Calculated properties

Task: estimate the HSE06 at r²SCAN's lattice result for P substituting for Si in ZrSiO4 [I4_1/amd] (charge +1, D2d symmetry).
Answer: average distance between the defect P atom and 4 neighboring O atoms 1.539 angstrom